L12 Ni3Co (space group Pm-3m) | LDA (VWN) | magnetization M 0.9 μB/atom; vs lab value: Ni3Co (Fm-3m): saturation moment per atom = 0.9 μB (extrapolated to 0 K and infinite field, magnetic induction)
trigonal Ga3As2Sb (space group P3m1) | HSE06 hybrid DFT | theoretical bandgap energy 0.3 eV
monoclinic Ti2Ta2C3 (space group C2/m) | HSE06 hybrid DFT | density of states N(E) averaged over approximately EF ± 0.2 eV 0.236 states/eV per atom | Voigt–Reuss–Hill shear modulus 155.1 GPa | polycrystalline Young's modulus (Hill) 383.9 GPa | Poisson's ratio νH in the Hill approximation 0.237 | aggregate compressional wave velocity VP 6.766 km/s | vt (polycrystal) 3.970 km/s
trigonal Ga2Al2N3P (space group P3m1) | r2SCAN meta-GGA | min. optical phonon freq. at Γ (imag. as negative) 79.28 1/cm
Fe2Ga2Si (space group C2/m) | PBEsol+DMFT (remark: doubtful: the result may owe much to the strain of another method's geometry) | largest long-lived d-shell local moment in the paramagnetic state 0.439 μB | maximum short-time (τ = 0) d-shell moment 1.740 μB | mass enhancement m*/m 1.519
cubic Ag7Cu (space group Fm-3m), on the lattice of Pt7Cu | SG4 | density of states N(E) averaged over approximately EF ± 0.2 eV 0.271 states/eV per atom
orthorhombic LiSi2P3 (space group Imm2), +0.75% shear strain between [001] and [100] | PBEsol+D3(BJ) (remark: doubtful: the gap is so narrow that the bands may be crossed or inverted) | theoretical bandgap energy 0.1 eV
hexagonal Nb4ZnC2P (space group P-6m2) | MACE-MPA-0 (machine-learned potential) | Voigt–Reuss–Hill shear modulus 95.82 GPa | polycrystalline Young's modulus (Hill) 243.7 GPa | C11 309.0 GPa | C12 120.4 GPa | C13 129.0 GPa | C33 237.4 GPa